iridium (Ir) (Fm-3m, No. 225), self-supporting film (orientation (110), thickness 0.27 nm), thickness of 2 atomic planes by r2SCAN => separation of atomic planes 1 and 2 from the top after relaxation 0.845 Å
ruthenium (Ru) (P6_3/mmc, No. 194), self-supporting film (orientation (11-20), thickness 1.22 nm), thickness of 9 atomic planes by r2SCAN (remark: magnetic here, unlike the bulk, perhaps spuriously) => separation of atomic planes 1 and 2 from the top after relaxation 1.254 Å, separation of atomic planes 2 and 3 from the top after relaxation 1.344 Å, separation of atomic planes 3 and 4 from the top after relaxation 1.374 Å